- cadmium lead telluride (CdPbTe2) (No. 160): PW91 elastic constant C44 -5.85 GPa
- In3GaP2As2 (R3m): PET-OMAD-S (machine-learned potential) elastic constant C44 25.30 GPa, Poisson's ratio (Hill average) 0.295, Vickers hardness (empirical estimate) 4.350 GPa, longitudinal speed of sound in a polycrystal 4.405 km/s, transverse speed of sound in a polycrystal 2.375 km/s, elastic Debye temperature 268.4 K
- HfVO4 (I41md): MACE-MPA-0 (machine-learned potential) elastic constant C44 86.99 GPa, Poisson's ratio (Hill average) 0.305, longitudinal speed of sound in a polycrystal 6.722 km/s, transverse speed of sound in a polycrystal 3.558 km/s, elastic Debye temperature 522.9 K
- ordered InP0.5Sb0.5 (No. 115): PBE elastic constant C44 29.81 GPa, Poisson's ratio (Hill average) 0.280, Vickers hardness (empirical estimate) 3.566 GPa, longitudinal speed of sound in a polycrystal 3.898 km/s, transverse speed of sound in a polycrystal 2.155 km/s, elastic Debye temperature 227.0 K
- Ti3NbN4 (P4/mmm): SevenNet-l3i5 (machine-learned potential) elastic constant C44 92.40 GPa, Poisson's ratio (Hill average) 0.324, longitudinal speed of sound in a polycrystal 8.632 km/s, transverse speed of sound in a polycrystal 4.402 km/s, elastic Debye temperature 682.0 K
- CoNiAl4 (R-3m): PET-OMat-S (machine-learned potential) elastic constant C44 42.37 GPa, Poisson's ratio (Hill average) 0.331, longitudinal speed of sound in a polycrystal 6.367 km/s, transverse speed of sound in a polycrystal 3.204 km/s, elastic Debye temperature 432.2 K
- intermetallic CoNi2Al (No. 166): PET-OMat-S (machine-learned potential) elastic constant C44 71.68 GPa, Poisson's ratio (Hill average) 0.308, longitudinal speed of sound in a polycrystal 6.052 km/s, transverse speed of sound in a polycrystal 3.185 km/s, elastic Debye temperature 468.6 K
- magnesium tin nitride (MgSnN2) (No. 160): PBE+D3 elastic constant C44 39.35 GPa
- ordered BeSe0.25Te0.75 (No. 115): PET-OMAD-S (machine-learned potential) elastic constant C44 52.51 GPa, Poisson's ratio (Hill average) 0.229, longitudinal speed of sound in a polycrystal 4.880 km/s, transverse speed of sound in a polycrystal 2.895 km/s, elastic Debye temperature 347.4 K
- NdSe (Fm-3m), on the lattice of NdTe: PBE elastic constant C44 19.11 GPa, largest spin moment on one atom 3.370 μB, Poisson's ratio (Hill average) 0.264, longitudinal speed of sound in a polycrystal 3.040 km/s, transverse speed of sound in a polycrystal 1.721 km/s, elastic Debye temperature 176.8 K [experiment: unstrained NdSe (cubic, Fm-3m): ordered moment = 1.57 μB (for Nd, 4.2 K)]
- NaCsGeH6 (No. 216): PBEsol elastic constant C44 14.12 GPa, Poisson's ratio (Hill average) 0.273, longitudinal speed of sound in a polycrystal 3.562 km/s, transverse speed of sound in a polycrystal 1.991 km/s, elastic Debye temperature 266.2 K
- Mo: PBE+D3(BJ)-ATM+SOC elastic constant C44 109.8 GPa [experiment: C44 = 109.2 GPa (bcc, 298 K)]